When Cu8Be in I4/mmm is calculated with r2SCAN meta-GGA, the minimum over directions of the phonon-limited resistivity ρ at room temperature (r2SCAN, with SOC correction if any) is 3.12 micro-ohm cm.
We ran r2SCAN meta-GGA on Y5Mg4Ru4 in I4/mmm (spin-orbit: if heavy) and found that its minimum over directions of the phonon-limited resistivity ρ at room temperature (r2SCAN, with SOC correction if any) is 8.96 micro-ohm cm, its resistivity anisotropy ρ_max/ρ_min (r2SCAN, with any spin-orbit correction) is 1.61, its phonon contribution to the resistivity at 77 K from Ziman's formula with the r2SCAN functional and any spin-orbit coupling (SOC) correction is 1.71 micro-ohm cm, its phonon-limited temperature coefficient of resistivity α (300 K) is 0.358 % per K, its electron Drude lifetime τD at room temperature from r2SCAN, with spin–orbit correction if any is 19.0 fs and its r2SCAN plasma energy including any spin-orbit correction is 5.01 eV.